compound & system & method & remark & activation barrier from the adsorbed reactant [eV] \\
\hline
the reaction Rh(acac)(cod)* → Rh(acac)* + cod* on Rh(111) precovered with 5.1 H per nm² & 1.57 nm² cell, acac: acetylacetonate, cod: 1,5-cyclooctadiene & RPBE//rev-vdW-DF2 & only an estimate, as no saddle converged; the reactant is unbound in this method, so this means little & 1.59 \\